Computed values

When the reaction CH2NCH2* → CH2NCH* + H* on Mo/N-terminated β-Mo2N(001) is calculated with harmonic transition-state theory on r2SCAN+rVV10//rev-vdW-DF2 (remark: the same calculation in rev-vdW-DF2 missed its lab check on barriers; the program warned about an electronic state), the log10 k_fwd (s⁻¹) at 200 °C is 9.1, the log10 k_fwd (s⁻¹) at 300 °C is 9.8, the log10 k_fwd (s⁻¹) at 400 °C is 10.3 and the log10 of the reverse rate coefficient in s⁻¹ per surface site at 300 °C, for unit coverages of the reacting species is 7.1. When the reaction cyclo[C(C(C)(CH3))CHCHC(CH3)CHCH]* → cyclo[C(C(C)(CH3))CHCHC(CH2)CHCH]* + H* on Ru(0001) is calculated with harmonic transition-state theory on rev-vdW-DF2 (remark: this method missed its lab check on barriers), the log10 k_fwd (s⁻¹) at 200 °C is 8.1, the log10 k_fwd (s⁻¹) at 300 °C is 8.9, the log10 k_fwd (s⁻¹) at 400 °C is 9.4 and the log10 of the reverse rate coefficient in s⁻¹ per surface site at 300 °C, for unit coverages of the reacting species is 5.6. We ran harmonic transition-state theory on optB88-vdW//rev-vdW-DF2 on CH3CO* dissociation into CH3* and CO* on Mo(110) (remark: the same calculation in rev-vdW-DF2 missed its lab check on barriers) and found that its log10 k_fwd (s⁻¹) at 200 °C is -0.7, its log10 k_fwd (s⁻¹) at 300 °C is 1.8, its log10 k_fwd (s⁻¹) at 400 °C is 3.5 and its log10 of the reverse rate coefficient in s⁻¹ per surface site at 300 °C, for unit coverages of the reacting species is 0.8. When the elementary step CHNH* → HCN* + H* at the Ni/Si-terminated (111) surface of NiSi is calculated with harmonic transition-state theory on r2SCAN+rVV10//rev-vdW-DF2 (remark: the same calculation in rev-vdW-DF2 missed its lab check on barriers), the log10 k_fwd (s⁻¹) at 200 °C is -1.1, the log10 k_fwd (s⁻¹) at 300 °C is 1.5, the log10 k_fwd (s⁻¹) at 400 °C is 3.4 and the log10 of the reverse rate coefficient in s⁻¹ per surface site at 300 °C, for unit coverages of the reacting species is -2.2. When CCHCHCC(a) → CHCHC(a) + C2(a), Al3Sc(111), Al/Sc termination is calculated with harmonic transition-state theory on optB88-vdW//rev-vdW-DF2 (remark: the same calculation in rev-vdW-DF2 missed its lab check on barriers; the surface itself rearranges), the log10 k_fwd (s⁻¹) at 200 °C is 3.6, the log10 k_fwd (s⁻¹) at 300 °C is 5.1, the log10 k_fwd (s⁻¹) at 400 °C is 6.1 and the log10 of the reverse rate coefficient in s⁻¹ per surface site at 300 °C, for unit coverages of the reacting species is 3.6. When the Si2H6(a) + Cl(a) → SiH3SiH2(a) + HCl(a) reaction on the Si-terminated (10-11) slab of hexagonal MoSi2 is calculated with harmonic transition-state theory on r2SCAN+rVV10//rev-vdW-DF2 (remark: the same calculation in rev-vdW-DF2 missed its lab check on barriers), the 200 °C forward rate constant per site at unit coverages, log10(k/s⁻¹) is -5.9, the 300 °C forward rate constant per site at unit coverages, log10(k/s⁻¹) is -2.7 and the 400 °C forward rate constant per site at unit coverages, log10(k/s⁻¹) is -0.5. When the reaction Rh(Me-amd)* → Rh* + Me-amd* on Rh(111) (Me-amd: N,N'-dimethylacetamidinate) is calculated with harmonic transition-state theory on optB88-vdW//rev-vdW-DF2 (remark: the same calculation in rev-vdW-DF2 missed its lab check on barriers; the saddle has no imaginary mode on a rigid slab), the log10 k_fwd (s⁻¹) at 200 °C is 11.9, the log10 k_fwd (s⁻¹) at 300 °C is 12.1, the log10 k_fwd (s⁻¹) at 400 °C is 12.2 and the log10 of the reverse rate coefficient in s⁻¹ per surface site at 300 °C, for unit coverages of the reacting species is 11.7. When the reaction Ni(CH2CHCH)(Cp)* → Ni(Cp)* + CH2CHCH* on Al/Ni-terminated NiAl(110) is calculated with harmonic transition-state theory on r2SCAN+rVV10//rev-vdW-DF2 (remark: the same calculation in rev-vdW-DF2 missed its lab check on barriers), the log10 k_fwd (s⁻¹) at 200 °C is 11.4, the log10 k_fwd (s⁻¹) at 300 °C is 11.7, the log10 k_fwd (s⁻¹) at 400 °C is 11.8 and the log10 of the reverse rate coefficient in s⁻¹ per surface site at 300 °C, for unit coverages of the reacting species is 9.1. When the reaction Ru(acac)* → Ru(CH3C(O)CC(CH3)O)* + H* on Al-terminated RuAl(100) (acac: acetylacetonate) is calculated with harmonic transition-state theory on rev-vdW-DF2 (remark: this method missed its lab check on barriers; the barrier may be too low, as DFT didn't follow the whole path), the log10 k_fwd (s⁻¹) at 200 °C is 1.0, the log10 k_fwd (s⁻¹) at 300 °C is 3.2, the log10 k_fwd (s⁻¹) at 400 °C is 4.6 and the log10 of the reverse rate coefficient in s⁻¹ per surface site at 300 °C, for unit coverages of the reacting species is 8.0. When the reaction Ru(cyclo[C(CHCH3)CHCHCHCH])* → Ru* + cyclo[C(CHCH3)CHCHCHCH]* on Ru/Si-terminated CsCl-type RuSi(110) is calculated with harmonic transition-state theory on rev-vdW-DF2 (remark: this method missed its lab check on barriers), the log10 k_fwd (s⁻¹) at 200 °C is -7.8, the log10 k_fwd (s⁻¹) at 300 °C is -4.1, the log10 k_fwd (s⁻¹) at 400 °C is -1.5 and the log10 of the reverse rate coefficient in s⁻¹ per surface site at 300 °C, for unit coverages of the reacting species is 7.3. When the elementary step Rh(C2H5)Cl2* → Rh(C2H4)Cl2* + H* at the Al/Rh-terminated (110) surface of RhAl is calculated with harmonic transition-state theory on optB88-vdW//rev-vdW-DF2 (remark: the same calculation in rev-vdW-DF2 missed its lab check on barriers), the log10 k_fwd (s⁻¹) at 200 °C is 4.9, the log10 k_fwd (s⁻¹) at 300 °C is 6.4, the log10 k_fwd (s⁻¹) at 400 °C is 7.4 and the log10 of the reverse rate coefficient in s⁻¹ per surface site at 300 °C, for unit coverages of the reacting species is 4.4. We ran harmonic transition-state theory on r2SCAN+rVV10//rev-vdW-DF2 on the reaction Ir(acac)(CO)2* → Ir(acac)(CO)* + CO* on Ir(211) (acac: acetylacetonate) (remark: the same calculation in rev-vdW-DF2 missed its lab check on barriers) and found that its log10 k_fwd (s⁻¹) at 200 °C is 12.7, its log10 k_fwd (s⁻¹) at 300 °C is 12.7, its log10 k_fwd (s⁻¹) at 400 °C is 12.7, its log10 of the reverse rate coefficient in s⁻¹ per surface site at 300 °C, for unit coverages of the reacting species is 7.4 and its log10 of the reaction probability per gas-surface collision at 300 °C is 0.0. We ran harmonic transition-state theory on r2SCAN+rVV10//rev-vdW-DF2 on loss of one H atom from adsorbed CHCHCHC to the surface, forming CHCHCC* and H*, on Si-terminated CoSi2(111) (remark: the same calculation in rev-vdW-DF2 missed its lab check on barriers) and found that its log10 k_fwd (s⁻¹) at 200 °C is -1.0, its log10 k_fwd (s⁻¹) at 300 °C is 1.6, its log10 k_fwd (s⁻¹) at 400 °C is 3.4 and its log10 of the reverse rate coefficient in s⁻¹ per surface site at 300 °C, for unit coverages of the reacting species is 4.6. When the reaction cyclo[CH2CHCHCHCHCH]* → C6H6* + H* on Si-terminated C49-TiSi2(021) (axes a < c < b) is calculated with harmonic transition-state theory on rev-vdW-DF2 (remark: this method missed its lab check on barriers; the surface itself rearranges), the log10 k_fwd (s⁻¹) at 200 °C is 4.9, the log10 k_fwd (s⁻¹) at 300 °C is 6.7 and the log10 k_fwd (s⁻¹) at 400 °C is 7.9. We ran harmonic transition-state theory on RPBE//rev-vdW-DF2 on the reaction O2* → 2 O* on Ni-terminated δ-Ni2Si(100) (axes b < a < c) (remark: it probably has a faster way to split) and found that its log10 k_fwd (s⁻¹) at 200 °C is 12.1, its log10 k_fwd (s⁻¹) at 300 °C is 12.3, its log10 k_fwd (s⁻¹) at 400 °C is 12.4, its log10 of the reverse rate coefficient in s⁻¹ per surface site at 300 °C, for unit coverages of the reacting species is -17.5 and its log10 of the reaction probability per gas-surface collision at 300 °C is 0.0.